Calculated properties

Compound & Symmetry & System & Theory & Direction-averaged κ$_{L}$ for 50 nm grains at 300 K from the phonon BTE with an MLIP [W/m-K] \\
\hline
tetragonal HgInAlSiAs$_{4}$ & I-4, no. 82 & temperature: 300, grain: 50 & Boltzmann equation in PET-MAD, on a structure that the potential relaxed and DFT didn't & 2.09 \\
trigonal calcium osmium oxide CaOs$_{2}$O$_{6}$ & P-31m, no. 162 & temperature: 300, grain: 50 & Boltzmann equation in PET-MAD, on a structure that the potential relaxed and DFT didn't & 4.52 \\
tetragonal CaB$_{2}$C$_{2}$ & I4/mcm, no. 140 & temperature: 300, grain: 50 & Boltzmann equation in PET-MAD, on a structure that the potential relaxed and DFT didn't & 18.31 \\
rhombohedral barium ruthenium platinum arsenide BaRu$_{3}$PtAs$_{12}$ & R-3, no. 148 & temperature: 300, grain: 50 & Boltzmann equation in PET-MAD, on a structure that the potential relaxed and DFT didn't & 4.20 \\